First-principles data

PBEsol+D3(BJ) gives the (111) surface of cuprite (cuprous oxide) (7.3 Å thick film) an electron affinity of 4.3 eV. As measured, Cu2O (cuprite, Pn-3m) has an electron affinity of 3.3 eV (approximate).
r²SCAN predicts that Al2GaScP4 (#123) has a density of states within about 0.2 eV of the Fermi level of 0.251 states/eV per atom.
PW91 predicts that the (11-20) surface of VCoNiSi3 (R3m) (5.7 Å film) (remark: doubtful: it includes the strain energy of another functional's geometry) has a surface energy of 2.1 J/m2.
r²SCAN+rVV10 gives a sheet of MoWTe4 (#8) (layer number N = 1) an electron affinity of 3.8 eV.
HSE06 gives buetschliite (CaK2C2O6) a computed widest gap near the Fermi level of 6.162 eV and a computed gap between filled and empty levels of 6.162 eV.
MACE-MPA-0+D3(BJ) (machine-learned potential) gives Ga2InPAs2 (#44) a volume of 24 Å³/atom.
GGA-PBE predicts that Mn substituting for Ga (site 1 of 2) in InGa2N3 (P63mc) (1 in 12) (remark: doubtful: the moment doesn't fit the electron count, so bands are partly filled on this k-mesh) has a computed widest gap near the Fermi level of 0.248 eV and a computed gap between filled and empty levels of 0.000 eV.
r²SCAN gives NbTa3O10 (#8) a volume of 14 Å³/atom.
GGA-PBE predicts that IrCoSi2 (P21) has a shortest distance between two atoms of 2.343 Å.
r²SCAN predicts that ZnS (Cm) has a lattice constant a of 6.597 Å, a lattice constant b of 3.809 Å and a lattice constant c of 15.73 Å.
PBE+D3 predicts that P replacing O in rutile tin dioxide (1/16 substitution) has a net spin moment of the cell of 0.969 μB and a largest spin moment on one atom of 0.751 μB.
PET-OMat-S (machine-learned potential) gives VTaP2 (#5) a formation energy of -0.8 eV/atom.
LDA gives WMo2 (P-3m1) a volume of 15 Å³/atom.
GGA-PBE predicts that a neutral Cr vacancy in cadmium chromium sulfide thiospinel (vs. pure elements, 28 atoms/cell) has a formation energy of 3.9 eV.
GGA-PBE predicts that Zr replacing Sc (site 2 of 2) in InCdSc6 (#187) (1/18 substitution) (remark: doubtful: the average over energy may be far from the value at the Fermi level itself, and can even change the other way) has a density of states within about 0.4 eV of the Fermi level of 1.343 states/eV per atom.
MACE-MPA-0 (machine-learned potential) predicts that Ni2CoFe2 (#8) has a shear modulus (Hill average) of 73.47 GPa, a Young's modulus (Hill average) of 192.7 GPa and a Poisson's ratio (Hill average) of 0.311.
EAM (force field) gives 4H-copper(10-10) (#194) (8.9 Å thick film) a surface energy of 1.6 J/m2. Measurements on Cu (Fm-3m) find a mean surface energy of 1.75 J/m² (in ultra high vacuum or helium).
LDA predicts that Al2GaInO6 (#146) has a volume of 10 Å³/atom.
GGA-PBE gives Hg2Cd2S3Se(11-20) (#156) (6.4 Å thick film) a mean distance to the nearest neighbour of 2.507 Å, a distance between the film's outermost nuclei of 4.708 Å and a shortest distance between two atoms of 2.436 Å.
rev-vdW-DF2 predicts that S substituting for Cl in Fe2AsCl (P4mm) (25% S) has a lattice constant a of 3.448 Å, a lattice constant c of 5.878 Å, a mean distance from the doped site to its 4 nearest neighbours of 2.224 Å and a change in volume per atom of -1.562 %.
PBE+D3(BJ) predicts that MoTaS4 (#12) has a lattice constant a of 24.49 Å, a lattice constant b of 3.234 Å, a lattice constant c of 5.607 Å, a density of 6.221 g/cm³, a mean distance to the nearest neighbour of 2.422 Å and a β of the conventional cell of 103.1 °.
LDA predicts that a neutral H interstitial in SnSi3Ge4 (Amm2) (32-atom cell, from the pure elements) (remark: doubtful: it includes the strain energy of another functional's geometry) has a formation energy of 0.9 eV.
r²SCAN gives ZnMgO2 (#26) (remark: doubtful: it includes the strain energy of another functional's geometry) a formation energy of -2.3 eV/atom.
GGA-PBE predicts that a neutral Ga-on-P antisite in GaAlP2 (P-4m2) (32-atom cell, from the pure elements) has a formation energy of 3.2 eV.